Computed values

r2SCAN run on tetragonal MoSi2 [I4/mmm, #139], Pd hopping between interstitial positions finished: transition-state palladium magnetic moment = 0 μB, V_rel (saddle point) = 28.6 Å3, shortest Pd–Si separation in the transition-state geometry = 2.14 Å, shortest Pd–Mo separation in the transition-state geometry = 2.47 Å